Computed values

We ran r2SCAN+SOC on the (101) face of tetragonal Nb<sub>5</sub>W<sub>4</sub>Al intermetallic (space group P4/mmm, no. 123) (film thickness 12.7 Å) (remark: doubtful: it includes the strain energy of another functional's geometry) and found that its specific surface energy is 3.19 J/m^2.

We ran SOGGA on the (100) face of orthorhombic YScNi<sub>2</sub>Zn intermetallic (space group Imm2, no. 44) (film thickness 10.3 Å) (remark: doubtful: it includes the strain energy of another functional's geometry) and found that its specific surface energy is 1.70 J/m^2.

We ran DFT (PBEsol) on monoclinic Cu<sub>4</sub>ZnHgSn<sub>2</sub>Se<sub>6</sub>Te<sub>2</sub> (space group Cm, no. 8) and found that its mixing enthalpy with respect to Cm Cu<sub>2</sub>HgSnSe<sub>3</sub>Te and Cm Cu<sub>2</sub>ZnSnSe<sub>3</sub>Te is 3.440 meV/atom.

We ran WC on the (010) surface of La2PtAs (space group Cmcm) (11.8 Å film) and found that its mean density of states in a window of roughly ±0.2 eV centred on E<sub>F</sub> is 0.588 states/eV per atom.

We ran EAM (force field) on the (100) face of orthorhombic AgCu<sub>2</sub>Al intermetallic (space group Pmmn, no. 59) (film thickness 4.3 Å) and found that its specific surface energy is 1.23 J/m^2.

When the (100) surface of YSc4N5 (space group I4/m) (14.4 Å film) is calculated with DFT (PBEsol), the E<sub>vac</sub> − E<sub>VBM</sub> is 3.50 eV.

We ran DFT (r2SCAN) on orthorhombic CsRb<sub>3</sub>Pd<sub>2</sub>H<sub>4</sub> (cesium rubidium palladium hydride) (space group Amm2, no. 38) and found that its E<sub>f</sub> is -0.29 eV atom⁻¹.

We ran GAM on monoclinic Bi<sub>6</sub>Se<sub>2</sub>S<sub>4</sub>Te<sub>3</sub> (space group Cm, no. 8) (remark: doubtful: it includes the strain energy of another functional's geometry) and found that its mixing enthalpy with respect to R-3m Bi<sub>2</sub>Se<sub>2</sub>Te and R-3m Bi<sub>2</sub>S<sub>2</sub>Te is 0.132 meV/atom.

We ran vdW-DF-cx on monoclinic Cs<sub>2</sub>OsO<sub>2</sub>F<sub>4</sub>(010) surface (space group C2/m, no. 12) (film thickness 12.6 Å) and found that its E<sub>vac</sub> − E<sub>VBM</sub> is 4.37 eV.

When W2SeTe3 (space group P2/m) is calculated with rVV10, the bulk modulus K is 43 GPa.

When Mn2Ti3O8 (space group C2/m) is calculated with DFT (PBEsol) (remark: not the ground state), the highest spin magnetic moment among all atomic sites is 3.966 μB.

When a neutral Ir self-interstitial (Ir<sub>i</sub>) in tetragonal La<sub>2</sub>Ir<sub>4</sub>GeSi<sub>3</sub> (space group P-4m2, no. 115) (supercell of 30 atoms) is calculated with hybrid DFT (HSE06), the mean density of states in a window of roughly ±0.4 eV centred on E<sub>F</sub> is 0.321 states/eV per atom.

We ran DFT (PBEsol) on a neutral Mg-on-Si antisite (Mg<sub>Si</sub>) (4-fold site) in tetragonal Ba<sub>2</sub>MgAu<sub>4</sub>Si<sub>3</sub> (barium magnesium gold silicide) (space group P-4m2, no. 115) (supercell of 40 atoms) and found that its mean density of states in a window of roughly ±0.4 eV centred on E<sub>F</sub> is 0.452 states/eV per atom.

When the (11-20) surface of Hf2ZrC2N (space group P3m1) (4.9 Å film) is calculated with DFT (r2SCAN), the workfunction is 3.36 eV.

When the (110) face of tetragonal Ta<sub>8</sub>Ir intermetallic (space group I4/mmm, no. 139) (film thickness 13.7 Å) is calculated with HSE12s, the workfunction is 4.94 eV.

When the (010) face of monoclinic Y<sub>2</sub>CrMnO<sub>6</sub> (yttrium chromium manganese oxide) (space group P2<sub>1</sub>/c, no. 14) (film thickness 11.3 Å) is calculated with DFT (r2SCAN) (remark: not the ground state), the specific surface energy is 1.36 J/m^2.